DFT results

## La₁₀Se₉S₁₀ (P4̄), temperature: 300
Boltzmann equation in the hybrid HSE06 results
mean lattice thermal conductivity at 300 K by the Boltzmann equation in HSE06: 1.83 W/(m K)
lattice thermal conductivity in its worst direction at 300 K by the Boltzmann equation in HSE06: 1.79 W/(m K)
ratio of the best direction's lattice thermal conductivity to the worst's at 300 K by the Boltzmann equation in HSE06: 1.08
mean width of the phonons, as a share of their frequency, in HSE06 at 300 K: 1.8 %
share of the lattice thermal conductivity that is tunnelling between modes in HSE06 at 300 K: 15 %

## ZnBe₃Te₄ (zinc beryllium telluride) (P4̄3m), temperature: 300
Boltzmann equation in the hybrid HSE06 results
mean lattice thermal conductivity at 300 K by the Boltzmann equation in HSE06: 25.66 W/(m K)
lattice thermal conductivity in its worst direction at 300 K by the Boltzmann equation in HSE06: 25.66 W/(m K)
ratio of the best direction's lattice thermal conductivity to the worst's at 300 K by the Boltzmann equation in HSE06: 1.00
mean width of the phonons, as a share of their frequency, at 300 K by the Boltzmann equation in HSE06: 0.40 %
share of the lattice thermal conductivity that is tunnelling between modes at 300 K by the Boltzmann equation in HSE06: 1.00 %

## EuTa₂WS₆ (europium tantalum tungsten sulfide) (Amm2), temperature: 300
Boltzmann equation in the hybrid HSE06 results
remark: without scattering by spins
mean lattice thermal conductivity at 300 K by the Boltzmann equation in HSE06: 8.46 W/(m K)
lattice thermal conductivity in its worst direction at 300 K by the Boltzmann equation in HSE06: 2.01 W/(m K)
ratio of the best direction's lattice thermal conductivity to the worst's at 300 K by the Boltzmann equation in HSE06: 6.21

## KMgAlAs₂ (potassium magnesium aluminum arsenide) (P2/m), temperature: 300
Boltzmann equation in the hybrid HSE06 results
mean lattice thermal conductivity at 300 K by the Boltzmann equation in HSE06: 4.34 W/(m K)
lattice thermal conductivity in its worst direction at 300 K by the Boltzmann equation in HSE06: 1.79 W/(m K)
ratio of the best direction's lattice thermal conductivity to the worst's at 300 K by the Boltzmann equation in HSE06: 3.61
mean width of the phonons, as a share of their frequency, at 300 K by the Boltzmann equation in HSE06: 1.15 %
share of the lattice thermal conductivity that is tunnelling between modes at 300 K by the Boltzmann equation in HSE06: 2.87 %